Formula  Symmetry  System  Theory  Remark  Result
Li₂PtSb (110)  F4̄3m, #216  film 13.5 angstroms in thickness  DFT (PBEsol)  -  DOS within ~0.2 eV of EF 0.345 states/eV per atom
B33 ZrNi (001)  -  film 12.2 angstroms in thickness  SCAN  -  DOS within ~0.2 eV of EF 0.734 states/eV per atom
hcp La  P63/mmc  -  rev-vdW-DF2  -  DOS within ~0.2 eV of EF 1.844 states/eV per atom; average electron speed at the Fermi level 3.685 10⁵ m/s
TaN  P6₃/mmc, #194  -  DFT (r2SCAN)  -  DOS within ~0.2 eV of EF 0.243 states/eV per atom; average electron speed at the Fermi level 4.996 10⁵ m/s
TaW₂Mo₂ (100)  C2/m, #12  film 12.9 angstroms in thickness  DFT (PBEsol)  -  DOS within ~0.2 eV of EF 0.690 states/eV per atom
TiAl₂  Cmmm, #65  -  DFT (PBEsol)  -  DOS within ~0.2 eV of EF 0.438 states/eV per atom
rutile RuO₂ (001)  -  film 9.3 angstroms in thickness  DFT (PBE)  -  DOS within ~0.2 eV of EF 0.433 states/eV per atom
dhcp Al  P63/mmc  (0001) surface, 11.7 Å film  DFT (PBEsol)  doubtful  DOS within ~0.2 eV of EF 0.466 states/eV per atom